Computed values

r²SCAN molecular dynamics gives the recoil ejection of HfF from the surface of surface of amorphous HfO2, initially bare, where 10.0 O per nm² are each replaced by 2 F (HfF with its bridging ligands kicked collectively along the outward normal, 3 Hf–O + 2 Hf–F + 1 F–Hf bonds to the surface, Hf depth 3.39 Å below the top atom, cell area 1.19 nm², 0 K) (remark: not checked against measurements; it probably comes clear as an ion, and the cost of making it neutral is counted; may be off, as the trajectory didn't conserve energy well; it probably has to squeeze past another atom; a learned potential made the glass; the threshold for a recoil of one of its atoms alone could be quite different) a threshold recoil energy (at which the Hf leaves as HfF3O) of 18.1 eV.